DFT results

## TiNb2Ru3 (P4/mmm, No. 123), (110)-oriented surface, 10.7 Å thick
PET-MAD-S 1.6 (machine-learned potential) results
surface energy per unit area: 2.3 J/m²